First-principles data

We ran HSE06 ΔSCF on r²SCAN+rVV10 geometries on a surface Zn atom (bonded to 2 O and 2 F, and to F of the adsorbate; 2.7 Å below the adsorbate-free surface's top heavy atom) beside reacted HF (split into F (on Zn) and H (on O)) on wurtzite ZnO(10-10) fluorinated to 11.9 F/nm² (surface coverage 0.75 nm⁻²) (remark: its lab check passed, but had no case like this; the surface is metastable, as it has a lower form; its calibration, in a metal, may not carry over; other products may be lower) and found that its BE(Zn 2p3/2) relative to E_vac of the surface prior to adsorption (single-line experimental calibration) is 1029.02 eV.
When gaseous GeBr2I (name: dibromoiodogermyl radical) is calculated with binary-encounter-Bethe (BEB) theory on G0W0 levels//ωB97X-D3(BJ) (remark: not checked against measurements), the electron energy at the ionization cross section maximum is 56 eV.
We ran PBEsol on the band of the symmetric N-H stretch of weakly hydrogen-bonded NH2 bonded to Ga (4 modes per cell) at the reacting site before the step N-H* + HfCl4 → N-HfCl3* + HCl on GaN(10-10) slab with a single H adsorbed on every top-layer N and a single NH2 on every top-layer Ga (in-plane cell area of 1.0 nm²) and found that its intensity-weighted average harmonic wavenumber is 3270 cm^-1.
We ran HSE06 on r²SCAN+rVV10 geometries on antipolar orthorhombic (Pbca) HfO2 with S on 1.56% of the anion sites (no applied stress or strain, modeled with a Hf32O63S cell) (remark: not checked against measurements) and found that its HOMO offset relative to the polar orthorhombic Pca2_1 phase, with levels aligned at the anions is -0.06 eV and its ΔE_CBM vs polar Pca21 phase (anion alignment) is -0.19 eV.
When a surface Ga atom (bonded to 4 O; 0.7 Å below the adsorbate-free surface's top heavy atom) beside reacted H2S (split into SH (on Ga) and H (on O)) on bare β-Ga2O3 (010) surface (surface coverage 0.73 nm⁻²) is calculated with r²SCAN ΔSCF on r²SCAN+rVV10 geometries (remark: its lab check passed, but had no case like this; the surface is metastable, as it has a lower form; other products may be lower), the Ga 2p3/2 binding energy shift relative to the substrate peak is 0.99 eV, the initial-state part of BE(Ga 2p3/2) − BE(substrate Ga 2p3/2) is 0.99 eV and the Ga 2p3/2 core-level shift from the substrate line (final-state part only) is 0.00 eV.
We ran HSE06 on an oxygen-on-nitrogen antisite paired with boron substituting for silicon (ON–BSi) in disilicon dinitride oxide (Si2N2O) (space group Cmc21) (charge +1, spin 1/2, about C1 symmetry, nucleus: N with 1 B at 1.55 Å and 2 Si at 1.82 to 1.84 Å, with the most spin) and found that its integrated p spin density inside the atomic PAW sphere is 0.524 electrons.
When Si in place of Ni at the metastable CSL interface of NiAl (110) and N-terminated wurtzite (B4) AlN (000-1) (solute occupying an Ni site 1.7 Å from the interface plane, one per 0.93 nm², surface cells matched 8:11, rotated by 12.4°, AlN strained 3.7% and -2.7%) is calculated with r²SCAN (remark: not checked against measurements; an idealized interface, with no sites tried inside the AlN; the clean interface may be only metastable; the solute relaxes over 1 Å off that site), the E_seg vs. substitutional solute in bulk NiAl (E_seg < 0: segregation favored) is -1.50 eV.
When Cl substituting for Ni at the Si-terminated NiSi2(111)/N-terminated TiN(111) coincidence interface (0.88 nm² of interface per solute atom, surface cell ratio 7:12, relative rotation 10.9°, residual TiN strain -2.8% / -2.8%) is calculated with PBEsol (remark: the same calculation in r2SCAN missed its lab check; an idealized interface, with no sites tried inside the TiN; the fracture surfaces are metastable; the conductor would break within itself first), the change in ideal work of separation per segregant atom, Rice-Wang thermodynamic model, segregant on the NiSi2 fracture surface (negative if embrittling) is -2.16 eV.